{"compound": "Al3GaN4", "space_group": "P-4m2, tetragonal", "system": "Al-site Zn (site 2 of 2), 1 in 24", "method": "hybrid DFT (HSE06)", "remark": "doubtful: it includes the strain energy of another functional's geometry", "ΔE_sub [eV]": 5.20}
{"compound": "Hf2Ge", "space_group": "I4/mcm, tetragonal", "system": "Ge-site Mg, 1 in 8", "method": "DFT (r2SCAN)", "ΔE_sub [eV]": 3.18}
{"compound": "ZnAgPS4", "space_group": "I-4, tetragonal", "system": "P-site Si, 1 in 5", "method": "DFT (r2SCAN)", "ΔE_sub [eV]": -0.43}
{"compound": "CuNi3La2As4", "space_group": "P-4m2, tetragonal", "system": "Cu-site Pt, 1 in 4", "method": "hybrid DFT (HSE06)", "remark": "doubtful: it includes the strain energy of another functional's geometry", "ΔE_sub [eV]": -0.52}
{"compound": "AlCuPt2", "space_group": "P4/mmm, tetragonal", "system": "Al-site Cd, 1 in 8", "method": "DFT (r2SCAN)", "ΔE_sub [eV]": 1.84}
{"compound": "W2As3", "space_group": "C2/m", "system": "Ir substituting for W (8-fold site), 1 in 12", "method": "r2SCAN+SOC", "remark": "doubtful: it includes the strain energy of another functional's geometry", "ΔE_sub [eV]": 0.11}
{"compound": "pyrite-type SnO2", "space_group": "Pa-3", "system": "Ir substituting for Sn, 1 in 8", "method": "vdW-DF2", "ΔE_sub [eV]": 2.60}
{"compound": "Ba2OTe", "space_group": "P4/nmm, tetragonal", "system": "O-site S, 1 in 8", "method": "DFT (r2SCAN)", "ΔE_sub [eV]": 2.27}
{"compound": "RhSc3", "space_group": "Pnma, orthorhombic", "system": "Sc-site Ti (12-fold site), 1 in 24", "method": "DFT (PBEsol)", "ΔE_sub [eV]": 0.53}
{"compound": "Mo4As3P", "space_group": "Pm, monoclinic", "system": "As-site Sb (site 1 of 3), 1 in 12", "method": "DFT (PBEsol)", "ΔE_sub [eV]": 1.22}
{"compound": "Ga6AlSb7", "space_group": "Imm2", "system": "In substituting for Ga (site 2 of 3), 1 in 12", "method": "MACE-MPA-0 (machine-learned potential)", "ΔE_sub [eV]": 0.15}
{"compound": "CaCu5-type Ni5Yb", "system": "Ni-site Co (8-fold site), 1 in 30", "method": "DFT (PBEsol)", "ΔE_sub [eV]": 0.27}